Simulation summary

formula; system; method; remark; result
the sublimation 1/4 Cu4(C3H9O3P)4(O2CCF3)4(s) → CuC5F3H9O5P(g) (C3H9O3P has SMILES COP(OC)OC); molecular crystal, space group P-1, 2 formula units per primitive cell, an ordered model of a disordered crystal; r2SCAN+rVV10//rev-vdW-DF2; the same calculation in rev-vdW-DF2 missed its lab check on differences between like compounds; "static sublimation energy (no vibrations) 170.5 kJ/mol; sublimation enthalpy at 298 K 165.9 kJ/mol"
ionizing collision of an electron with a free SnO(OH) molecule producing Sn(OH) + O⁺ + 2e; -; CCSD(T)//ωB97X-D3(BJ); not checked against measurements; thermochemical threshold energy at 0 K 17.00 eV